First-principles data

beta-Ga2O3 (C2/m), Li on Ga's site next to Zn on Ga's site, in its lowest form at each charge | HSE06 (remark: the pair may not be bound; the supercell may bias an open shell's anisotropy; not checked against measurements) | ΔE$_{form}$ at ε$_{vol}$ = -1.5% (hydrostatic), q = -2, E$_F$ at VBM 107 meV | ΔE$_{form}$ at ε$_{vol}$ = +1.5% (hydrostatic), q = -2, E$_F$ at VBM -120 meV | formation enthalpy change of the defect in charge state -2 with -2% equibiaxial strain in the (001) plane, Fermi energy at the valence-band edge 154 meV | formation enthalpy change of the defect in charge state -2 with +2% equibiaxial strain in the (001) plane, Fermi energy at the valence-band edge -503 meV | formation energy change ΔE$_{form}$ at the VBM for defect charge -2 (uniaxial stress ∥ [100], -1% strain) 27 meV | formation energy change ΔE$_{form}$ at the VBM for defect charge -2 (uniaxial stress ∥ [100], +1% strain) -40 meV